Simulation summary

Q: What does r²SCAN with HSE06's shift give for a-ZnInSnWO$_x$ (Zn:In:Sn:W = 59:17:12:12) (remark: a learned potential made the glass)?
A: The calculated Tauc gap is 2.90 eV and the refractive index at 633 nm is 2.064.

Q: What does r²SCAN with HSE06's shift give for a-SiBYO$_x$ (Si:B:Y = 76:13:11) (remark: a learned potential made the glass)?
A: The calculated Tauc gap is 6.93 eV and the refractive index at 633 nm is 1.536.